First-principles data

formula, case, functional, remark, result
the aqueous cleavage of the Si-N bond of Si(NH2)2(OH)-NHSiH3 (a cluster model of silicon nitride) by water, "6 further explicit waters, in pure water, associative path", ωB97M-V/SMD//B3LYP-D4, this method missed its lab check, "relative Gibbs energy of intermediate 5 (adduct, 25 °C, separated reactants = 0) 12.1 kJ/mol; ΔG of the product complex vs. separated reactants (25 °C) -44.2 kJ/mol"
the aqueous cleavage of the Ge-O bond of GeF3-OSi(OH)3 (a cluster model of a silicate of Ge) by OH⁻, "3 further explicit waters, etchant at 1 mol/L, associative path", PBE0-D3(BJ)/SMD//B3LYP-D4, this method missed its lab check, "relative Gibbs energy of intermediate 5 (adduct, 25 °C, separated reactants = 0) -100.0 kJ/mol; ΔG‡ of the Ge-O bond-breaking transition state TS6 with respect to the separated reactants at 25 °C -97.9 kJ/mol; ΔG of the product complex vs. separated reactants (25 °C) -121.6 kJ/mol"